Computed values

## bare Ir(111), surface Ir atom (bonded to H and 9 Ir; level with the adsorbate-free surface's top heavy atom; one of 2 alike) beside reacted Si2H6 (split into H2Si2 (on Ir) and 4 × H (on Ir)), coverage 0.98 per nm²
RPBE ΔSCF on r²SCAN+rVV10 geometries results
remark: its lab check passed, but had no case like this; other products may be lower
binding energy Eb of the iridium 4f7/2 level with respect to the Fermi energy after calibration to one experimental line: 60.35 eV
Ir 4f7/2 core-level shift with respect to the substrate line: -0.46 eV